Computed values

We ran the study of a defect (r²SCAN, against HSE06's band edges) on a Ni_{i} center in arsenopyrite-type iridium pernitride and found that its interstitial E_f at EF = Eg/2 (elemental chemical potential) is 6.27 eV.